Task: estimate the PBEsol ΔSCF on r2SCAN+rVV10 geometries result for a surface Zn atom (bonded to 4 O; 2.5 Å below the adsorbate-free surface's top heavy atom) beside reacted ClF3 (split into ClF2O (with O from the slab, on In) and F (on In)) on a-InGaZnO4 (6.9 OH/nm²) (coverage = 0.86/nm2) (remark: its lab check passed, but had no case like this; one small patch, and a learned potential made the glass; the surface is metastable, as it has a lower form; its calibration, in a metal, may not carry over; other products may be lower).
Answer: zinc 2p3/2 ionisation energy referred to the adsorbate-free surface's vacuum level after calibration against a single measured line 1026.05 eV

Q: What does r2SCAN+rVV10 give for a surface O atom (bonded to Si, and to Si of the adsorbate; 0.1 Å above the adsorbate-free surface's top heavy atom) beside the adsorbed product of the step O-H* + SiHCl3 → O-SiHCl2* + HCl on OH-terminated α-cristobalite SiO2(101) bearing 4.9 single Si–OH groups per square nanometer (coverage = 0.61/nm2) (remark: the product may have lower forms)?
A: The d(O–Si) is 1.63 Å and the surface–adsorbate O–Si bond length is 1.60 Å.